DFT (PBEsol) gives CoGeNiSi [Pmm2, no. 25] a volume of 11.8 Å³ per atom. optB88-vdW predicts that the Ag3In(1 0 0) surface [I4/mmm, no. 139] (4.2 Å thick layer) has a work function of 4.18 eV. DFT (PBEsol) gives the BiNaS2(11-20) surface [R-3m, no. 166] (8.0 Å thick layer) an electron affinity of 2.99 eV. DFT (PBE) gives Ga_Sn (next to 3 S and 3 Se) in Pb3S4SeSn2 [Cm, no. 8] (substituted fraction x = 1/6) a lattice constant a of 7.289 Å, a lattice constant b of 4.215 Å, a lattice constant c of 17.43 Å, a mean distance from the doped site to its 6 nearest neighbours of 2.901 Å and a change in volume per atom of -1.469 %. rVV10 predicts that hexagonal WSi2 [P6422] has a calculated band gap of 0.00 eV. In the lab, WSi2 (hexagonal, P6222) shows a band gap of 0.4 eV (film, thermal gap from intrinsic region above 800 K, metastable phase, sheet resistivity vs temperature). DFT-LDA gives a 2D form of Ge4SSeTe2 [Pm, no. 6] (2 layers thick) (remark: doubtful) an electron affinity of 4.45 eV. r2SCAN meta-GGA gives the LaO8Si2Ta(1 0 0) surface [I-4m2, no. 119] (6.9 Å thick layer) a calculated smallest direct gap of 3.664 eV. PET-OMat-S (machine-learned potential) predicts that V_As (q = 0) (site 1 of 4) in Al3As2Sb [P3m1, no. 156] (36-atom supercell, elemental reference states) has a formation energy of 3.83 eV.